DFT results

r2SCAN+rVV10 run on m-phase HfO2 (P21/c) containing scandium at 12.5% and tungsten at 6.25% of all cations, cell and ions relaxed to zero stress, single Hf26Sc4W2O64 SQS cell finished: mean Born charge of scandium = 3.98 e, mean Born charge of hafnium = 5.18 e, mean Born charge of tungsten = 6.63 e, mean Born charge of oxygen = -2.56 e